Simulation summary

At the rev-vdW-DF2 level, Pd5MnAs in P4/mmm (ferromagnetic alignment) shows a density of states within about 0.4 eV of the Fermi level of 0.349 states/eV per atom, a spin polarisation near the Fermi level of 34.10 % and a largest spin moment on one atom of 3.932 μB.
According to SCAN+rVV10, Nb10Ge7 in P-31m has a density of states within about 0.4 eV of the Fermi level of 0.488 states/eV per atom.
According to PBEsol, Mg4Zn3Se5Te2 in R3m has a density of states within about 0.4 eV of the Fermi level of 0.127 states/eV per atom.
At the OFR2 level, CoMo2Ti in Imm2 (ferromagnetic alignment) shows a density of states within about 0.4 eV of the Fermi level of 0.852 states/eV per atom, a spin polarisation near the Fermi level of 1.99 % and a largest spin moment on one atom of 1.306 μB.